| crystal | symmetry | method | result |
|---|---|---|---|
| Mn2Ti6N9 | P-31m | DFT (r2SCAN) | formation enthalpy -1.47 eV atom⁻¹ |
| rhombohedral CoFeScO$_4$ | R3m | r2SCAN+U | cell volume per atom 11.5 Å^3/atom |